Calculated properties

At the r²SCAN+rVV10 level, Cr6 Cs4 S7 in #187 shows a volume of 25.6 A^3/atom. At the r²SCAN+rVV10 level, Hf1 Se4 Th1 in #13 shows a volume of 29.2 A^3/atom.